With rev-vdW-DF2, we obtain for Ir ad-cluster of 2 atoms on a freestanding MoS<sub>2</sub> sheet one layer thick, lacking one in 16 of its top S atoms (lowest-energy structure found, unreacted with the surface) (remark: the same calculation in r2SCAN+rVV10 missed its lab check) a formation energy per atom relative to the bulk metal of 2.39 eV and a cluster binding energy per atom with respect to atoms in vacuum (> 0 if bound) of 5.32 eV.
Calculations on the gas-phase reaction SH → S + H with r2SCAN-D4//PBE0-D3(BJ) (remark: not checked against measurements) yield a DH_298 (bond dissociation enthalpy) of 359.3 kJ/mol.
Calculations on the process e⁻ + C<sub>2</sub>HCl<sub>3</sub> → CHClCCl⁻ + Cl (DEA, gas phase, product anion as loosely associated fragments) (parent molecule: trichloroethylene) with B2GP-PLYP-D3(BJ)//ωB97X-D3(BJ) (remark: not checked against measurements) yield a thermochemical threshold at 0 K of 0.76 eV.
Calculations on W adatom on free-standing graphene with a F-passivated six-atom pore (one ring missing), one F on each of the 6 rim atoms with RPBE on r2SCAN+rVV10 geometries (remark: the same calculation in r2SCAN+rVV10 missed its lab check; the highest hop lies on one face, not in the crossing) yield a ΔE<sub>TS</sub> for atom permeation, referenced to the gas-phase atom of 0.34 eV and a saddle-point energy for permeation through the sheet, relative to an adatom on the pristine sheet of 0.39 eV.
With LAK on r2SCAN geometries, we obtain for an O atom (bonded to 1 In and 3 Zn at 1.94 to 2.11 Å) in amorphous In-Zn mixed oxide with a molar In-to-Zn ratio of 1:3 (defect-free, melt-quenched sample 1) (remark: such values missed their lab check; a learned potential made the glass) a C_Q(¹⁷O) of 4.12 MHz.
With r2SCAN ΔSCF on r2SCAN+rVV10 geometries, we obtain for a C atom (bonded to 3 H and Cd; one of 2 alike) of gaseous dimethylcadmium (CdMe2) (isolated molecular species) (remark: its lab check passed, but lacked some of these elements) a C 1s binding energy (referenced to the vacuum level, calibrated to one measured line) of 289.35 eV, a shift in C 1s core ionisation energy relative to carbon attached to 4 H in CH<sub>4</sub> gas of -1.49 eV, an initial-state term of ΔE<sub>B</sub>(C 1s) relative to C attached to 4 H in CH<sub>4</sub> gas of -0.22 eV and a C 1s final-state shift (screening part only) vs. C bonded to 4 H in CH<sub>4</sub>(g) of -1.27 eV.
Calculations on aluminum in No. 225 (stretched along [210], otherwise unconstrained) with DFT (r2SCAN) yield an E (small strain) of 110 GPa.
Calculations on an adlayer of EtCp on Ni-terminated δ-Ni2Si(100) (axes b < a < c) (periodic surface cell of 1.57 square nanometres) with RPBE//rev-vdW-DF2 (remark: not checked against measurements; lies above a mixture of thinner and denser layers in rev-vdW-DF2) yield a mean energy of formation per adsorbate from CH<sub>4</sub>(g) and H<sub>2</sub>(g) at 3.2 per nm² of 8.51 eV.
With rev-vdW-DF2, we obtain for adsorbed CHC on Si-terminated tetragonal WSi<sub>2</sub>(112) (remark: this method missed its lab check) a ΔE<sub>f</sub> [CH<sub>4</sub>(g)/H<sub>2</sub>(g) reference] of 2.43 eV.
Calculations on AlB2-type hafnium diboride in No. 191 (geometry optimized at the r²SCAN level) with LAK yield an areal ballistic conductance for transport normal to the (0001) plane of 0.333 ×10¹⁵ S/m², an areal ballistic conductance for transport normal to the (10-10) plane of 0.356 ×10¹⁵ S/m², an areal ballistic conductance for transport normal to the (11-20) plane of 0.358 ×10¹⁵ S/m² and an areal ballistic conductance for transport normal to the (10-11) plane of 0.356 ×10¹⁵ S/m².
With binary-encounter-Bethe (BEB) theory on Hartree-Fock orbitals with an ωB97M-V threshold, we obtain for gaseous FCO (name: fluoroformyl radical) (remark: not checked against measurements) a Maxwell-averaged electron ionisation rate coefficient ⟨σv⟩ at T<sub>e</sub> = 2 eV of 2e-17 m³/s, a Maxwell-averaged electron ionisation rate coefficient ⟨σv⟩ at T<sub>e</sub> = 3 eV of 2.2e-16 m³/s, a Maxwell-averaged electron ionisation rate coefficient ⟨σv⟩ at T<sub>e</sub> = 5 eV of 2e-15 m³/s and a Maxwell-averaged electron ionisation rate coefficient ⟨σv⟩ at T<sub>e</sub> = 10 eV of 1.5e-14 m³/s.
With ωB97M-V//ωB97X-D3(BJ), we obtain for the gas-phase dissociative electron attachment e⁻ + Ta(NtBu)F → TaF⁻ + NtBu (remark: not checked against measurements; spin-contaminated) a thermochemical threshold at 0 K of 5.20 eV.
Calculations on AlCl3 adsorbed on chlorinated α-Al2O3(0001), with 5.1 terminal Cl and 5.1 bridging OH per nm² (associative (non-dissociative) adsorption at 0.73 nm⁻²) with r2SCAN+rVV10 yield an E<sub>def</sub>,surf of 0.72 eV, a deformation energy of the adsorbate of 0.36 eV, an adsorbate-surface interaction energy relative to the deformed fragments of -1.82 eV, a non-local van der Waals contribution to the adsorption energy of -0.42 eV, an adsorption-induced change in zero-point energy of 0.03 eV and a top harmonic vibrational wavenumber of the adsorbate of 600 cm-1.
With HSE06 (relaxed in HSE06), we obtain for O_i in a-InGaZnO<sub>4</sub> (quench rate 270 K/ps) (at a site where it rests at charge 0 as a peroxide ion, with O bonded to Ga at 1.90 Å, Ga at 2.04 Å, and O bonded to In at 2.31 Å, Zn at 2.31 Å, In at 2.63 Å, Fermi level at the conduction band minimum, against ½O2) (remark: a learned potential made the glass; not checked against measurements, and a related check on crystals missed; one site in one model) an E<sub>form</sub>, charge state 0 of 0.88 eV, an E<sub>form</sub>, charge state -1 of 0.32 eV and an E<sub>form</sub>, charge state -2 of -1.09 eV.
With DFT (r2SCAN), we obtain for the Ti<sub>Zr</sub> defect in m-zirconium dioxide (q = 0) (remark: such values missed their lab check, which had only other elements) a Zr 3d E<sub>B</sub>(defective) − E<sub>B</sub>(pristine) in the initial-state picture for an atom 3.3 Å from the defect centre of 0.02 eV, an initial-state chemical shift of the Zr 3d binding energy with respect to the defect-free host, averaged over 2 atoms located 3.4 Å from the center of the defect of -0.01 eV, an initial-state chemical shift of the Zr 3d binding energy with respect to the defect-free host, averaged over 3 atoms located 3.5 Å from the center of the defect of -0.05 eV, a Zr 3d E<sub>B</sub>(defective) − E<sub>B</sub>(pristine) in the initial-state picture for an atom 3.6 Å from the defect centre of -0.07 eV and a Zr 3d E<sub>B</sub>(defective) − E<sub>B</sub>(pristine) in the initial-state picture for an atom 3.8 Å from the defect centre of 0.11 eV.
Calculations on the gas-phase protonolysis TS for TiF<sub>4</sub> + H<sub>2</sub>O<sub>2</sub> → Ti(OOH)F<sub>3</sub> + HF (singlet pathway) with ωB97X-D3(BJ) yield a length of the developing hydrogen–fluorine bond of 1.12 Å and a Mayer bond order (MBO) of the H–F bond being formed of 0.52.
Calculations on a free-standing 1.97 nm diameter [110] nanowire of nickel disilicide in No. 225 (89-atom Ni<sub>30</sub>Si<sub>59</sub> repeat unit, axial transport at 300 K) with DFT (r2SCAN) (remark: not checked against measurements; the k-mesh may miscount a channel) yield a Sharvin conductance of 21.1 G₀, a ballistic conductance per unit area of 0.537 ×10¹⁵ S/m², a conductance per unit cross section relative to bulk in the ballistic limit of 0.974 and a ratio of electrical conductivity to that of the bulk for a common constant relaxation time of 0.823.
With transition-state theory on r2SCAN+rVV10, we obtain for the reaction [C2H3O2]* + HfCl4 → Cl* + [C2H3O2]HfCl3 at a full inhibitor layer of acetic acid (bound by AcOH + OH* → C2H3O2* + H2O; 3.4 per nm²) on amorphous WO<sub>3</sub> with an OH density of 4.1 nm⁻², as a model of native W oxide (10 Pa gas pressure, 1.46 nm² cell) (remark: not checked against measurements; an unconfirmed saddle; one patch of a glass that a learned potential made; with estimated vibrations) a log10 of the prefactor of the reaction from the adsorbed state in s⁻¹ at 250 °C of 13.1 and a log10 of the forward rate constant from the adsorbed state (s⁻¹) at 250 °C of -6.9.
Calculations on Si on Ga's site in wurtzite GaN in P63mc (charge +1) with r2SCAN + T-matrix (remark: not checked against measurements; the defect's scattering is probably a little low; a weak resonance can come from the cell's size) yield a frequency of resonant phonon scattering of 7.6 THz.
Calculations on a (331)-oriented cobalt disilicide surface (fluorite structure, unreconstructed, stoichiometric, vicinal to (111), terraces terminated by a complete Si-Co-Si trilayer, most stable edge termination in PBEsol at mid-range chemical potentials, lowest-coordinated atom 6-fold Co) with DFT-PBEsol (remark: not checked against measurements) yield an E<sub>vac</sub> − E<sub>F</sub> of 4.95 eV.
With CCSD(T)//PBE0-D3(BJ), we obtain for the gas-phase reaction SiMe3(NiPr2) → SiMe3(NHiPr) + propene (remark: not checked against measurements) a H<sub>TS</sub> − H<sub>reactants</sub> at 298 K, single step of 281.0 kJ/mol.
With BEEF-vdW on rev-vdW-DF2 geometries, we obtain for an ordered monolayer of the thiol C12H26S (R-SH → RS* + ½ H2, R = dodecyl) on bare Cu(111) (4.55 molecules per nm², 1 per cell) (remark: this kind of calculation missed its lab check; without the metal adatoms that real thiolates bind; such changes were mostly too negative) a ΔΦ of -0.93 eV.
Calculations on the gas-phase protolysis Cu(iPr-amd) + N2H4 → Cu(NH2NH) + HiPr-amd (HiPr-amd: N,N'-diisopropylacetamidine, iPr-amd: N,N'-diisopropylacetamidinate) with ωB97X-D3(BJ) yield an entropy of reaction at 298 K and 1 bar of 19.1 J/(mol K) and a change in zero-point energy on reaction of 1.0 kJ/mol.
Calculations on the reaction Si-O + H2O → Si-OH + H-O of one molecule with one Si-O bond in CaMgSi<sub>2</sub>O<sub>6</sub> glass (scission of one typical 1.59 Å bond, first shell of attacked Si: 4 O, of departing O: 1 Si + 2 Ca, O-centered angles involving this bond 129° and 130°) with transition-state theory on r2SCAN+rVV10 (remark: not checked against measurements; a learned potential made the glass; other bonds change too; may be several orders of magnitude too high; the search is unsure in glasses with a metal; the highest of 2 saddles; includes the molecule's move from another atom, where it may react more easily; the attacked bond doesn't fully break; a higher saddle may lie on the way; no tunnelling or back reaction) yield an intrinsic rate constant at 25 °C with the molecule in place at the bond (log10 of the value in s⁻¹) of -15.6.
Calculations on a Zn atom (bonded to 4 O and 1 H; to 5 O without the defect; 1.68 Å from the defect) at an O vacancy holding one H (charge -1; as H on metal; the missing O was bonded to 2 In and 2 Zn; nearest metals In at 1.6 Å, In at 1.9 Å, In at 2.5 Å, Zn at 2.5 Å and Zn at 2.8 Å) in amorphous In-Ga-Zn oxide (In:Ga:Zn = 5:1:6) with DFT (r2SCAN) (remark: such values missed their lab check; a learned potential made the glass; it may ionize in a larger cell; metals trap two of the electrons, and in HSE06 such forms are almost never as stable as charge +1; includes a lasting rearrangement of the glass) yield a QCC C_Q for Zn-67 of 12.1 MHz and an EFG asymmetry parameter η of 0.54.
Calculations on chlorotrimethylsilane adsorbed on a-HfO<sub>2</sub> with a surface OH coverage of 6.7 per nm² (10 Pa gas pressure, 1.19 nm² cell) with transition-state theory on ωB97M-V//r2SCAN+rVV10 (remark: not checked against measurements; one patch of a glass that a learned potential made) yield a log10(equilibrium coverage) of the molecularly adsorbed species at 250 °C, as a fraction of sites and with reactions neglected of -3.9.
With transition-state theory on ωB97M(2)//PBE0-D3(BJ), we obtain for the gas-phase reaction Mo(NEtMe)4 → MoH(NEtMe)3 + MeN=CHMe (remark: not checked against measurements; the saddle lies below the separated products; a ground state's spin is unsure; the products need a change of spin) a log10 k∞ (s⁻¹) at 200 °C of 1.8, a log10 k∞ (s⁻¹) at 300 °C of 3.9 and a log10 k∞ (s⁻¹) at 400 °C of 5.3.
Calculations on W lattice-matched in-plane to an Mg(0001) substrate (2-layer film) with r2SCAN+rVV10 yield a vacuum level relative to the Fermi level of 4.00 eV, a minimum first-layer–substrate Mg distance of 3.04 Å, an absolute value of the Hirshfeld-projected spin moment per atom, top layer of 0.00 μ_B and an ε<sub>d</sub> − E<sub>F</sub> (top layer) of 0.19 eV.
With r2SCAN + T-matrix and Boltzmann transport, we obtain for the H<sub>i</sub> defect in c-boron nitride (defect charge -1, conc. 1E20 cm-3, temp. 300 K, relaxation-time approx., w/o free-carrier scattering) (remark: this method missed its lab check on dopants that give free carriers; the defect's scattering is probably a little low) a 50% accumulation frequency of the lattice thermal conductivity of 6.4 THz and a phonon MFP Λ at κ<sub>cum</sub>/κ<sub>L</sub> = 50% of 500 nm.
With DFT (r2SCAN), we obtain for F_i defect in amorphous In-Ga-Zn oxide, cation ratio In:Ga:Zn = 1:1:2 (fluoride site at q = -1, bond lengths F–Zn 2.19 Å, F–In 2.24 and 2.24 Å, Fermi level at the CBM, relative to ½F<sub>2</sub>) (remark: a learned potential made the glass; not checked against measurements; one site in one model) an E<sub>form</sub>, charge state -1 of -3.24 eV.
Calculations on B solute at the Σ7(321)[-111] STGB of fcc Rh (areal solute density 1/0.81 nm⁻²) with DFT-PBEsol (remark: only its sign in r2SCAN was checked against measurements) yield a Rice-Wang change in work of separation per solute atom, solute left in its as-cleaved position (negative if embrittling) of 0.45 eV.
Calculations on the gas-phase dissociation SnMe(NMe2) → SnMe + NMe2 with B2GP-PLYP-D3(BJ)//ωB97X-D3(BJ) (remark: not checked against measurements) yield a ΔE<sub>diss</sub>(0 K) of 2.79 eV.